DFT results

## clean Ge(100)-p(2×2) with buckled dimers, Si atom (bonded to 3 H and N) of intact adsorbed SiH3(NiPr2), coverage 0.78 per nm²
r2SCAN+rVV10 results
d_min(Si–H): 1.47 Å
largest bond length d(Si–H): 1.57 Å
length of the Si–N bond: 1.69 Å
z − z(top heavy atom of the adsorbate-free surface): 2.4 Å

## Mo(110) (clean surface), Si atom (bonded to 3 H, and to 3 Mo of the surface) of intact adsorbed SiH3, coverage 0.89 per nm²
r2SCAN+rVV10 results
remark: at best metastable, as a reacted form is lower
d_min(Si–H): 1.49 Å
largest bond length d(Si–H): 1.71 Å
shortest Si–Mo bond length to the surface: 2.52 Å
longest Si–Mo(surf) bond length: 2.57 Å
z − z(top heavy atom of the adsorbate-free surface): 1.9 Å